Simulation summary

HSE06 hybrid DFT gives a Si dangling bond (backed by two Si and one O) with added OH near the interface of HfSiO4 on Si(001) (0.6 Å into the Si from interface 2, the lower (001) face of Si against HfSiO4) (remark: one site in one model; the site was built around H, so may be tight; a lower structure may be missing; not checked against measurements) a ΔE_rxn for passivation against O2 and H2 molecules at a mid-gap EF of Si (negative exothermic) of -4.46 eV and a ΔE_pass (from H2O, 1/2 H2 released, EF at Si midgap, negative if exothermic) of -1.85 eV.